PBE gives intermetallic MgAg₄ [I4/m] (compare: elements) a bandgap (GGA-PBE) of 0.00 eV.

PBE predicts that the barium iridium phosphide BaIr₂P₂ [I4/mmm] (compare: structure) has a bandgap (GGA-PBE) of 0.00 eV.

PBE predicts that intermetallic CaMg₂Bi₂ [P6₃/mmc] (compare: structure) has a bandgap (GGA-PBE) of 0.15 eV.

PBE predicts that Bi₂PtTeSe₄ [P3m1] (compare: mixture) has a bandgap (GGA-PBE) of 0.38 eV.